Within GGA-PBEsol, WMoN2 [P63/mmc] (+1% uniaxial strain parallel to [1-100]) is found to have a mean lateral strain ε_lat of -0.260 %. Within MACE-MPA-0 (machine-learned potential), HgZnSeTe [P3m1] (remark: without LO-TO splitting) is found to have a highest-frequency Γ mode without LO–TO splitting of 158 cm-1.